{"formula": "HfTa3Pd2Si4", "sg": "Cm", "xc": "optB88-vdW", "remark": "doubtful: it includes the strain energy of another functional's geometry", "mixing enthalpy with respect to Immm Hf2PdSi2 and Immm Ta2PdSi2 [meV per atom]": -10.97}